First-principles data

- BiPtBaO₆ (space group P312, #149), +1% uniaxial strain along [11-20], other dimensions held: r2SCAN meta-GGA density of states within about 0.2 eV of the Fermi level 0.873 states/eV per atom, energy relative to the unstrained cell 0.852 meV/atom, uniaxial stress, positive in tension 1.642 GPa